compound  symmetry  case  theory  remark  result  measured
Al3Cu  C2/m, monoclinic  point defect Si_Al (next to 8 Al and 4 Cu), 1 of 27 replaced  GGA-PBEsol  -  lattice parameter a 8.976 angstrom; lattice parameter b 2.797 angstrom; c-axis length 4.763 angstrom; average distance from the impurity site to the 12 nearest atoms 2.759 angstrom; relative change in volume per atom -0.450 %  -
anti-ThCr2Si2-type BiLa2O2  -  point defect v_La^0, calculated in a cell of 25 atoms  AM05  -  N(E) within ~0.4 eV of E_F 0.269 states/eV per atom  -
Nb3B2(100)  P4/mbm, tetragonal  12.4 Å thick  GGA-PBE  -  average nearest-neighbor distance 2.179 angstrom; film thickness (nucleus to nucleus) 11.17 angstrom; shortest nearest-neighbor distance 1.762 angstrom  -
MoOSe(001)  P2_13, cubic  5.6 Å thick  GGA-PBE  doubtful: the cells may differ in a second way, such as a distortion that only some of them made, so their differences needn't come from the stated change  vacuum work function 4.87 eV  -
ZB GaAs(110)  -  6.1 Å thick  GGA-PBEsol  doubtful: it includes the strain energy of another functional's geometry  surface energy σ 0.77 J m⁻²  surface energy 0.76 J/m² ((110) face, fracture surface energy)
Sb2Se2Te  R-3m  sheet, 3 layers  r2SCAN+D3(BJ)  -  E_vac − E_CBM 4.59 eV  -
La2O3  P6/mmm, hexagonal  point defect F_O, 1 of 18 replaced  PW91  doubtful: it includes the strain energy of another functional's geometry  substitution energy E_sub -0.53 eV  -
CrTiC2  R-3m, rhombohedral  -  GGA-PBEsol  -  N(E) within ~0.2 eV of E_F 0.472 states/eV per atom; ⟨v_F⟩ 2.912 10⁵ m/s  -